Relaxed structures from a DFT study of the gas-phase ligand exchange Co(Me-amd)2 + BH3 → CoH(Me-amd) + BH2N(C(CH3)(NCH3))(CH3); Me-amd: N,N'-dimethylacetamidinate

They can include metastable forms and fragments. Learned potentials proposed many of the starting structures.

An intermediate (1 B, 8 C, 1 Co, 21 H and 4 N atoms, quartet), relaxed in ωB97X-D3(BJ):
35
pbc="F F F"
Co 0.365 -0.324 0.415
C 0.07 -2.766 -3.247
H 0.636 -3.646 -2.921
H -0.939 -3.101 -3.542
H 0.569 -2.354 -4.142
N 0.036 -1.815 -2.148
C -0.643 -0.668 -2.261
C -1.374 -0.386 -3.551
H -0.685 -0.453 -4.405
H -1.836 0.606 -3.555
H -2.164 -1.137 -3.711
N -0.646 0.16 -1.241
C -1.37 1.42 -1.289
H -1.237 1.927 -0.323
H -0.991 2.099 -2.073
H -2.454 1.282 -1.444
C -1.408 -0.176 3.239
H -0.97 -0.594 4.166
H -2.021 0.7 3.529
H -2.094 -0.933 2.833
N -0.415 0.143 2.243
C 0.555 1.023 2.466
C 0.685 1.779 3.764
H -0.249 2.319 3.98
H 1.514 2.497 3.746
H 0.849 1.071 4.591
N 1.374 1.139 1.43
C 2.529 2.005 1.422
H 3.264 1.753 2.21
H 2.265 3.074 1.537
H 3.043 1.901 0.455
B 0.784 -2.1 -0.835
H 1.634 -1.182 -0.623
H -0.038 -2.108 0.13
H 1.364 -3.155 -0.845

An intermediate (1 B, 8 C, 1 Co, 21 H and 4 N atoms, quartet), relaxed in ωB97X-D3(BJ):
35
pbc="F F F"
Co 0.171 -0.333 0.523
C -0.476 -3.249 -2.725
H -0.194 -4.168 -2.198
H -1.518 -3.362 -3.071
H 0.171 -3.154 -3.613
N -0.318 -2.132 -1.807
C -0.541 -0.879 -2.215
C -0.956 -0.648 -3.648
H -0.156 -0.974 -4.33
H -1.174 0.405 -3.85
H -1.85 -1.241 -3.888
N -0.384 0.098 -1.35
C -0.601 1.486 -1.725
H -0.395 2.114 -0.846
H 0.074 1.818 -2.533
H -1.641 1.684 -2.037
C -1.791 0.954 2.898
H -1.647 0.632 3.948
H -2.099 2.017 2.918
H -2.636 0.378 2.494
N -0.628 0.724 2.076
C 0.55 1.277 2.346
C 0.767 2.203 3.515
H 0.048 3.036 3.474
H 1.784 2.612 3.538
H 0.582 1.662 4.456
N 1.485 0.907 1.481
C 2.86 1.339 1.565
H 3.352 1.035 2.508
H 2.973 2.435 1.464
H 3.426 0.878 0.742
B 0.101 -2.366 -0.345
H -0.792 -1.912 0.431
H 0.269 -3.53 -0.086
H 1.183 -1.748 -0.11
